The band of the symmetric N-H stretch of weakly hydrogen-bonded NH2 bonded to Hf and Si (one mode per cell) at the reacting site before the step N-Hf(NH2)(NMe2)2* + NH3 → N-Hf(NH2)2(NMe2)* + HNMe2 (earlier: Hf(NMe2)4 binds at N-H and loses NMe2 as HNMe2, then NH3 replaces the grafted group's NMe2 with NH2, releasing HNMe2) on β-Si3N4(0001) with 6.0 NH2 and 6.0 NH per nm² (1.5 nm² cell) was studied in rev-vdW-DF2 (remark: not checked against measurements), where its I_IR per cell (E ⊥ surface) equals 0.1 km/mol.